Calculated properties

With DFT-r2SCAN, we obtain for La6RuRh2Ir (space group R3) a Rh 4d orbital occupancy per atom of 8.4, a centre of gravity of the occupied Rh 4d states with respect to the Fermi energy of -2.51 eV, an Ir 5d orbital occupancy per atom of 8.0 and a centre of gravity of the occupied Ir 5d states with respect to the Fermi energy of -2.63 eV.
With r²SCAN+rVV10, we obtain for C8H16CuN8Pt (space group P-1) a N 2p orbital occupancy per atom of 3.8, a DOS-weighted average of E − E_VBM over occupied N 2p states of -4.90 eV, a H 1s orbital occupancy per atom of 0.6 and a DOS-weighted average of E − E_VBM over occupied H 1s states of -6.55 eV.
With DFT-r2SCAN, we obtain for Nb2CrRh (space group P4/mmm) an interband imaginary permittivity ε″ at 3 eV of 24 and an interband imaginary permittivity ε″ at 5 eV of 15.
With r²SCAN+rVV10, we obtain for SrAs2Se4 (space group P1) a hole mass m_h at 15 degrees from [110] of 0.55 mₑ, a hole mass m_h at 4 degrees from [101] of 2.5 mₑ and a hole mass m_h at 16 degrees from [1−1−1] of 5.0 mₑ.